[r2SCAN+rVV10] PbGaI5 (space group P4/n, tetragonal): highest hole effective mass in any crystal direction = 3.78 m_e, energy separation to the next band at the valence band maximum = 0.00 eV, smallest splitting between the lowest and next conduction bands near the conduction band minimum = 0.00 eV, smallest energy separation to the next band among states near the valence band maximum = 0.00 eV, electron DOS effective mass m*_DOS (limited) = 2.43 m_e
[DFT (r2SCAN)] Zn2InSbO6 (space group R3, rhombohedral): highest hole effective mass in any crystal direction = 8.49 m_e, energy separation to the next band at the valence band maximum = 0.01 eV, smallest splitting between the lowest and next conduction bands near the conduction band minimum = 4.45 eV, smallest energy separation to the next band among states near the valence band maximum = 0.00 eV, energy separation between the CBM and the opposite-spin conduction band edge = 0.00 eV, splitting between the spin-up and spin-down valence band maxima = 0.00 eV
[DFT (r2SCAN)] Sr2CdAs2 (space group Cmc21): highest hole effective mass in any crystal direction = 1.45 m_e, hole density-of-states effective mass = 0.59 m_e, energy separation to the next band at the valence band maximum = 0.14 eV, smallest energy separation to the next band among states near the valence band maximum = 0.09 eV, electron–hole directional contrast = 7.8, average effective mass of the heavier carrier = 0.47 m_e
[r2SCAN+rVV10] Tl2HfSe3 (space group P2_1/m, monoclinic): highest hole effective mass in any crystal direction = 0.95 m_e, energy separation to the next band at the valence band maximum = 0.79 eV, smallest splitting between the lowest and next conduction bands near the conduction band minimum = 0.00 eV, smallest energy separation to the next band among states near the valence band maximum = 0.62 eV, energy separation between the CBM and the opposite-spin conduction band edge = 0.00 eV, splitting between the spin-up and spin-down valence band maxima = 0.00 eV
[DFT (r2SCAN)] NaLiCdO2 (space group I212121): highest hole effective mass in any crystal direction = 6.47 m_e, energy separation to the next band at the valence band maximum = 0.05 eV, smallest splitting between the lowest and next conduction bands near the conduction band minimum = 4.42 eV, smallest energy separation to the next band among states near the valence band maximum = 0.01 eV, energy separation between the CBM and the opposite-spin conduction band edge = 0.00 eV, splitting between the spin-up and spin-down valence band maxima = 0.00 eV
[DFT (r2SCAN)] Ag2SeO4 (space group P31m, trigonal) (remark: or more): highest hole effective mass in any crystal direction = 50 m_e
[DFT (r2SCAN)] Mg3(BO3)2 (space group Pnnm, orthorhombic): highest hole effective mass in any crystal direction = 15.9 m_e, energy separation to the next band at the valence band maximum = 0.08 eV, smallest splitting between the lowest and next conduction bands near the conduction band minimum = 0.88 eV, smallest energy separation to the next band among states near the valence band maximum = 0.00 eV, energy separation between the CBM and the opposite-spin conduction band edge = 0.00 eV, splitting between the spin-up and spin-down valence band maxima = 0.00 eV
[DFT (r2SCAN)] LiBiTe2 (space group R-3m): highest hole effective mass in any crystal direction = 0.72 m_e, energy separation to the next band at the valence band maximum = 0.55 eV, smallest splitting between the lowest and next conduction bands near the conduction band minimum = 0.29 eV, smallest energy separation to the next band among states near the valence band maximum = 0.40 eV, conduction-band complexity factor from r2SCAN = 3.9
[r2SCAN+rVV10] stannite-type Ag2ZnSnS4: highest hole effective mass in any crystal direction = 0.90 m_e, energy separation to the next band at the valence band maximum = 0.00 eV, smallest splitting between the lowest and next conduction bands near the conduction band minimum = 2.09 eV, smallest energy separation to the next band among states near the valence band maximum = 0.00 eV, average effective mass of the heavier carrier = 0.86 m_e
[DFT (r2SCAN)] beta-KBiS2: highest hole effective mass in any crystal direction = 26.327 m_e, energy separation to the next band at the valence band maximum = 0.89 eV, electron Fermi surface complexity factor = 2.0
[DFT (r2SCAN)] SrSnN2 (space group I-42d, tetragonal): highest hole effective mass in any crystal direction = 2.60 m_e, energy separation to the next band at the valence band maximum = 0.63 eV, smallest splitting between the lowest and next conduction bands near the conduction band minimum = 2.58 eV, smallest energy separation to the next band among states near the valence band maximum = 0.54 eV
[r2SCAN+rVV10] K2AgBi (space group Cmcm, orthorhombic): highest hole effective mass in any crystal direction = 2.00 m_e, energy separation to the next band at the valence band maximum = 0.39 eV, smallest splitting between the lowest and next conduction bands near the conduction band minimum = 0.13 eV, smallest energy separation to the next band among states near the valence band maximum = 0.20 eV, average effective mass of the heavier carrier = 1.86 m_e, electron–hole directional contrast = 1.8
[r2SCAN+rVV10] CsAg3Se2 (space group C2/m): highest hole effective mass in any crystal direction = 5.88 m_e, energy separation to the next band at the valence band maximum = 0.16 eV, smallest splitting between the lowest and next conduction bands near the conduction band minimum = 1.15 eV, smallest energy separation to the next band among states near the valence band maximum = 0.01 eV, average effective mass of the heavier carrier = 0.68 m_e, electron–hole directional contrast = 9.7
[DFT (r2SCAN)] GaSn2Br4Cl (space group I4/mcm, tetragonal): highest hole effective mass in any crystal direction = 2.33 m_e, hole density-of-states effective mass = 5.65 m_e, energy separation to the next band at the valence band maximum = 0.14 eV, smallest energy separation to the next band among states near the valence band maximum = 0.00 eV, heavier-to-lighter carrier mean effective mass ratio = 2.51, average effective mass of the heavier carrier = 1.97 m_e
[DFT (r2SCAN)] La2MnPtO6 (space group R-3, rhombohedral): highest hole effective mass in any crystal direction = 3.26 m_e, energy separation to the next band at the valence band maximum = 0.31 eV, smallest splitting between the lowest and next conduction bands near the conduction band minimum = 0.20 eV, smallest energy separation to the next band among states near the valence band maximum = 0.17 eV
[DFT (r2SCAN)] RbK2Au3P2 (space group R-3m): highest hole effective mass in any crystal direction = 0.89 m_e, hole density-of-states effective mass = 2.12 m_e, energy separation to the next band at the valence band maximum = 0.68 eV, smallest energy separation to the next band among states near the valence band maximum = 0.26 eV
[r2SCAN+rVV10] Ca3Ga2As4 (space group C2/c, monoclinic): highest hole effective mass in any crystal direction = 0.51 m_e, energy separation to the next band at the valence band maximum = 0.58 eV, smallest splitting between the lowest and next conduction bands near the conduction band minimum = 0.12 eV, smallest energy separation to the next band among states near the valence band maximum = 0.52 eV, energy separation between the CBM and the opposite-spin conduction band edge = 0.00 eV, splitting between the spin-up and spin-down valence band maxima = 0.00 eV
[r2SCAN+rVV10] Li3AuS2 (space group Ibam, orthorhombic): highest hole effective mass in any crystal direction = 1.28 m_e, energy separation to the next band at the valence band maximum = 0.43 eV, smallest splitting between the lowest and next conduction bands near the conduction band minimum = 0.62 eV, smallest energy separation to the next band among states near the valence band maximum = 0.34 eV
[r2SCAN+rVV10] KSnSb (space group R-3m): highest hole effective mass in any crystal direction = 1.52 m_e, energy separation to the next band at the valence band maximum = 0.53 eV, smallest splitting between the lowest and next conduction bands near the conduction band minimum = 0.45 eV, smallest energy separation to the next band among states near the valence band maximum = 0.43 eV, average effective mass of the heavier carrier = 0.35 m_e, electron–hole directional contrast = 25.0
[r2SCAN+rVV10] GeAsP (space group Cmc2_1, orthorhombic): highest hole effective mass in any crystal direction = 1.95 m_e, energy separation to the next band at the valence band maximum = 0.19 eV, smallest splitting between the lowest and next conduction bands near the conduction band minimum = 0.05 eV, smallest energy separation to the next band among states near the valence band maximum = 0.00 eV, electron DOS effective mass m*_DOS (limited) = 2.36 m_e
[DFT (r2SCAN)] K2PtH6 (space group Fm-3m, cubic): highest hole effective mass in any crystal direction = 4.23 m_e, hole density-of-states effective mass = 23.29 m_e, energy separation to the next band at the valence band maximum = 0.33 eV, smallest energy separation to the next band among states near the valence band maximum = 0.00 eV, Nv*K* (holes) = 12.9
[DFT (r2SCAN)] Tl2BaO4 (space group Pnma): highest hole effective mass in any crystal direction = 4.17 m_e, energy separation to the next band at the valence band maximum = 0.17 eV, smallest splitting between the lowest and next conduction bands near the conduction band minimum = 1.41 eV, smallest energy separation to the next band among states near the valence band maximum = 0.00 eV, energy separation between the CBM and the opposite-spin conduction band edge = 0.00 eV, splitting between the spin-up and spin-down valence band maxima = 0.00 eV
[DFT (r2SCAN)] AgBiTe2 (space group R-3m, rhombohedral): highest hole effective mass in any crystal direction = 0.221 m_e, energy separation to the next band at the valence band maximum = 0.36 eV, electron Fermi surface complexity factor = 9.7
[DFT (r2SCAN)] AsPTe2I2 (space group P3m1, trigonal): highest hole effective mass in any crystal direction = 0.81 m_e, energy separation to the next band at the valence band maximum = 0.26 eV, smallest splitting between the lowest and next conduction bands near the conduction band minimum = 0.23 eV, smallest energy separation to the next band among states near the valence band maximum = 0.08 eV, mean intralayer effective mass of holes with the r²SCAN functional = 0.47 m_e
[r2SCAN+rVV10] Pb2SeI2 (space group R-3m, rhombohedral): highest hole effective mass in any crystal direction = 0.719 m_e, energy separation to the next band at the valence band maximum = 1.09 eV, electron DOS effective mass m*_DOS (limited) = 0.34 m_e
[DFT (r2SCAN)] tetragonal scheelite BiVO4: highest hole effective mass in any crystal direction = 1.86 m_e, energy separation to the next band at the valence band maximum = 0.75 eV, smallest splitting between the lowest and next conduction bands near the conduction band minimum = 0.34 eV, smallest energy separation to the next band among states near the valence band maximum = 0.48 eV, energy separation between the CBM and the opposite-spin conduction band edge = 0.00 eV, splitting between the spin-up and spin-down valence band maxima = 0.00 eV
[DFT (r2SCAN)] Cd5Se4I2 (space group P-4m2): highest hole effective mass in any crystal direction = 2.39 m_e, energy separation to the next band at the valence band maximum = 0.00 eV, smallest splitting between the lowest and next conduction bands near the conduction band minimum = 1.06 eV, smallest energy separation to the next band among states near the valence band maximum = 0.00 eV, mean in-plane me* (r²SCAN) = 0.16 m_e
[a calculation of effective masses (r2SCAN on HSE06+D3's structure, without spin-orbit coupling)] WMo2Te6 (space group P-6m2, hexagonal) (remark: or more): highest hole effective mass in any crystal direction = 50 m_e
[r2SCAN+rVV10] Cd7In2Te10 (space group C2, monoclinic): highest hole effective mass in any crystal direction = 5.64 m_e, energy separation to the next band at the valence band maximum = 0.05 eV, smallest splitting between the lowest and next conduction bands near the conduction band minimum = 1.17 eV, smallest energy separation to the next band among states near the valence band maximum = 0.00 eV, energy separation between the CBM and the opposite-spin conduction band edge = 0.00 eV, splitting between the spin-up and spin-down valence band maxima = 0.00 eV
[r2SCAN+rVV10] SnGeSe2 (space group Pmc21): highest hole effective mass in any crystal direction = 0.65 m_e, energy separation to the next band at the valence band maximum = 0.37 eV, smallest splitting between the lowest and next conduction bands near the conduction band minimum = 0.31 eV, smallest energy separation to the next band among states near the valence band maximum = 0.09 eV, energy separation between the CBM and the opposite-spin conduction band edge = 0.00 eV, splitting between the spin-up and spin-down valence band maxima = 0.00 eV
[r2SCAN+rVV10] TlFeS2 (space group I-4m2) (remark: or more): highest hole effective mass in any crystal direction = 50 m_e
[DFT (r2SCAN)] corundum (Al2O3): highest hole effective mass in any crystal direction = 4.70 m_e, energy separation to the next band at the valence band maximum = 0.05 eV, smallest splitting between the lowest and next conduction bands near the conduction band minimum = 2.91 eV, smallest energy separation to the next band among states near the valence band maximum = 0.00 eV